* orthorhombic Li-Pb compound Li7Pb2 in Cmmm: WC mean density of states in a window of roughly ±0.4 eV centred on EF 0.191 states/eV per atom
* orthorhombic Ru-Cu-Al compound RuCu2Al3 in Pmma, gallium dopant on an aluminum site (GaAl) (next to 6 Al, 4 Cu and 4 Ru), 1 in 12: PBEsol mean density of states in a window of roughly ±0.4 eV centred on EF 0.315 states/eV per atom